crystal & space group & system & method & remark & result \\
\hline
BaSr3O3 & Imm2 & -1% biaxial strain in the (001) plane & HSE06 hybrid DFT & - & cell volume per atom 27.5 Å³ per atom \\
NaLaTi2O6 & P4/mmm & - & HSEsol & - & calculated lowest direct bandgap 3.572 eV \\
C10H20MgO12 & P-1 & at 0.5 GPa & r2SCAN+D3(BJ) & - & distance from H to its farthest first-shell neighbor 1.095 Å; relative volume change -2.269 % \\
nickel sodium copper oxide NiNa$_{2}$CuO$_{4}$ & P2/m, No. 10 & - & vdW-DF & doubtful: it includes the strain energy of another functional's geometry & formation energy from the elements -1.09 eV per atom \\
Cd3 Pb3 S2 Se4 & P$\bar{3}$m1, No. 164 & - & PET-OMat-S (machine-learned potential) & - & cell volume per atom 25.8 Å³ per atom \\
rubidium lanthanum thallium selenide RbLa$_{2}$TlSe$_{4}$ & P$\bar{6}$m2, No. 187 & - & PET-OMAD-S (machine-learned potential) & - & cell volume per atom 31.8 Å³ per atom \\
Y2GaAlN4 & C2/m & -1% uniaxial strain along [010] & HSE06 hybrid DFT & - & distance from N to its farthest first-shell neighbor 2.367 Å; strain averaged over the two transverse directions 0.406 % \\
copper zinc fluoride Cu$_{2}$Zn$_{2}$F$_{7}$ & C2/m, No. 12 & - & SevenNet-l3i5 (machine-learned potential) & - & softest optical mode frequency at q = 0 (negative if unstable) 18.97 cm⁻¹ \\